Crystal & Case & Functional & Remark & ¹⁷O QCC (C_Q) [MHz] \\
\hline
InGaZnO$_4$ (amorphous, quench rate = 3 K/ps) & O atom (bonded to 1 In, 2 Ga and 1 Zn; 3.81 Å from the defect) at an O vacancy holding one H (charge +1; as H on metal; the missing O was bonded to 2 Ga and 2 Zn; nearest metals Zn at 1.6 Å, Zn at 2.2 Å, Ga at 2.3 Å, Ga at 2.6 Å and Ga at 3.5 Å) & HSE06 on r²SCAN geometries & such values missed their lab check; a learned potential made the glass & -3.30 \\